DFT results

At the DFT-r2SCAN level, rhombohedral Ba4SrHf5O15 [R-3m, No. 166] shows a volume per atom of 14 Å³ per atom.

At the r²SCANh level, tetragonal ZnAl2GeN4 [I-42m, No. 121] shows a volume per atom of 11 Å³ per atom.

At the HSE06+D3 level, Mo2Te3Se [P3m1] shows a volume per atom of 22 Å³ per atom.

At the DFT-r2SCAN level, rhombohedral AgGaSiO4 [R3c, No. 161] shows a volume per atom of 19 Å³ per atom.

According to DFT-r2SCAN, Pr3Ni4Ga2 [C2/m] has a volume per atom of 19 Å³ per atom.

At the DFT-r2SCAN level, monoclinic Ca6Al2O [C2/m, No. 12] shows a volume per atom of 27 Å³ per atom.

At the DFT-PBEsol level, rhombohedral Mg2Ni3Sn2 [R3m, No. 160] shows a volume per atom of 16 Å³ per atom.

According to DFT-r2SCAN, tetragonal Ag2BeGeSe4 [I-4, No. 82] has a volume per atom of 23 Å³ per atom.